DFT results

crystal & case & method & TS C···H distance (bond cleavage) [Å] & modulus of the imaginary harmonic frequency of the transition structure on a rigid slab [1/cm] & net Bader charge of the adsorbate at the transition state [e] & ZPE correction to E$_a$,fwd [eV] \\
\hline
reaction Ru(C2H5)Cp(CO)2* → Ru(cyclo[CCHCHCHCH])(C2H5)(CO)2* + H* on Ru(0001) precovered with 7.5 H per nm² & 1.59 nm² cell & rev-vdW-DF2 & 1.48 & 830 & -1.00 & -0.18 \\
reaction Mo((CH3)3CN)2(N(CH3)2)2* → Mo(CH3C(CH2)(CH3)N)((CH3)3CN)(N(CH3)2)2* + H* on Mo(110) precovered with 9.1 O per nm² & 1.75 nm² cell & rev-vdW-DF2 & 1.62 & 1030 & -1.26 & -0.14 \\
CH$_2$CHCH* → CH$_2$CHC* + H* on Rh(111) & - & rev-vdW-DF2 & 1.57 & 770 & -0.32 & -0.14 \\
the reaction CF3CHO* → CF3CO* + H* on Ir(211) & - & rev-vdW-DF2 & 1.44 & 565 & -0.41 & -0.12 \\